Calculations on K4MnSc3Te8 (R-3m) with r2SCAN+rVV10 yield a density of states at the Fermi energy of 0.20 per eV per atom.
Calculations on RhNiZrMg (F-43m, no. 216) with r2SCAN yield a density of states at the Fermi energy of 0.64 per eV per atom.
With HSE06, we obtain for NpLaCaO6 (P-31c, no. 163) a computed min. direct gap of 3.03 eV, a computed energy gap including spin-orbit interaction of 2.68 eV and a computed min. direct gap (incl. SOC) of 2.68 eV.
Calculations on ZnCa2Sb2 (Pnma, no. 62) with r2SCAN+rVV10 yield a shear modulus μ of 26.6 GPa, a modulus of elasticity in tension of 65.1 GPa, a Poisson's ratio of 0.22, a calculated density of 4.67 g/cm^3, a bulk modulus B of 34.0 GPa and an elastic anisotropy (universal index) of 1.2.
Calculations on Sc3ZrCo2 (Pmc21) with r2SCAN yield a principal component of the electric field gradient at the zirconium site of 3.85 ×10²¹ V/m², a Zr quadrupolar asymmetry parameter ηQ of 0.87, a Zr quadrupolar coupling magnitude of 16.4 MHz and a highest NQR transition frequency for Zr of 4.42 MHz.
Calculations on C8H24Ge4MnN2S10 (I-4, no. 82) with r2SCAN+rVV10 yield a ΔE_hull of 52 meV/atom, a cohesive energy per atom of 3.91 eV per atom and a calculated density of 2.15 g/cm^3.
Calculations on VNbSe4 (P-6m2, no. 187) with r2SCAN+rVV10 yield a B0 of 43 GPa.
With r2SCAN+U, we obtain for graftonite Fe3P2O8 (P21/c, no. 14) a Fe 3d orbital occupancy per atom of 6.2, a normalized first moment of the occupied Fe 3d projected density of states about the VBM of -3.26 eV, a P 3p orbital occupancy per atom of 1.0, a normalized first moment of the occupied P 3p projected density of states about the VBM of -6.74 eV, an O 2p orbital occupancy per atom of 5.1 and a normalized first moment of the occupied O 2p projected density of states about the VBM of -4.53 eV.
Calculations on Ga2CuPt4Mn (P4/mmm, no. 123) with r2SCAN yield a Mn 3d orbital occupancy per atom of 5.5, a centroid of the occupied Mn 3d PDOS (EF = 0) of -3.30 eV, a Pt 5d orbital occupancy per atom of 9.1, a centroid of the occupied Pt 5d PDOS (EF = 0) of -3.69 eV, a Cu 3d orbital occupancy per atom of 9.7 and a centroid of the occupied Cu 3d PDOS (EF = 0) of -2.58 eV.
Calculations on La3SbSe6 (Cmc21, no. 36) with HSE06 yield a computed min. direct gap of 1.74 eV, a computed energy gap including spin-orbit interaction of 1.65 eV and a computed min. direct gap (incl. SOC) of 1.70 eV.
With r2SCAN, we obtain for Rb2IrAgH6 (P-3m1) a hole eff. mass (c direction) of 4.6 m_0.
With r2SCAN, we obtain for Sr2Pt6GeAs (C2/m) an imaginary part of the dielectric constant due to interband transitions at 3 eV of 13 and an imaginary part of the dielectric constant due to interband transitions at 5 eV of 4.8.